1. MgHfZn in I4mm, #107: r2SCAN+rVV10 calculated band gap 0.00 eV
2. Zn5Se3STe in Cm: DFT-LDA mean atomic volume 22.2 Å^3/atom
3. Ga2AlP2As in P3m1, #156, under biaxial strain of +3.6% in the (0001) plane: r2SCAN+D3(BJ) energy relative to the unstrained structure 31.01 meV/atom, mean in-plane normal stress in the tension-positive convention 6.199 GPa
4. Ti4InN2S in P-6m2, #187: RPA@r2SCAN ΔHf -1.39 eV per atom